{"formula": "monoclinic Ge2BiSbTe5", "sg": "Cm, monoclinic", "xc": "PET-MAD-S 1.6 (machine-learned potential)", "remark": "doubtful: the cell and its end members may not have kept one structure", "enthalpy of mixing ΔH_mix from the Cm end members Ge2Bi2Te5 and Ge2Sb2Te5 [meV/atom]": 0.523}